Calculated properties

GGA-PBEsol predicts that CdVO3 (P4mm) has a crystallographic density Dx of 5.877 g/cc, a ⟨dNN⟩ of 1.900 Å, a lattice constant a of 3.631 Å, a unit cell dimension c of 4.530 Å and an average distance from the Cd site to its 4 nearest neighbors of 2.363 Å.

GGA-PBEsol gives wurtzite gallium mononitride (P6_3mc) a crystallographic density Dx of 6.107 g/cc, a ⟨dNN⟩ of 1.946 Å, a lattice constant a of 3.184 Å, a unit cell dimension c of 5.187 Å and an average distance from the N site to its 4 nearest neighbors of 1.948 Å. In the lab, it shows a density of 6.15 g/cm³ (298 K) and a = 3.19, c = 5.19 Å (wurtzite, 300 K).